Computed values

Calculations on a neutral phosphorus-on-aluminum antisite defect (site 2 of 5) in ordered AlP0.8As0.2 (R3m, rhombohedral) (70-atom supercell, elemental reference states) with MACE-MPA-0+D3(BJ) (machine-learned potential) yield a formation energy E_f of 1.96 eV.